Simulation summary

According to r²SCAN, AlTi in P4/mmm, tetragonal (L10 structure, in shear on (111) along [11-2], other stresses relaxed) (remark: run without spin, though a magnetic state lies lower at the highest stress) has a length of the most stretched Ti–Ti bond at 0% shear strain of 2.811 Å, a length of the most stretched Ti–Ti bond at 1.4% shear strain of 2.829 Å, a length of the most stretched Ti–Ti bond at 3.5% shear strain of 2.856 Å, a length of the most stretched Ti–Ti bond at 7% shear strain of 2.901 Å and a length of the most stretched Ti–Ti bond at 10.5% shear strain of 2.948 Å.